Ba8Nb7O24 (P3m1)
functional: r²SCAN
remark: the magnetic order is undecided
magnetization M: 0.01 μ_B/atom

Ba6Lu2Al4O15 (P2/c)
functional: r²SCAN
magnetization M: 0.00 μ_B/atom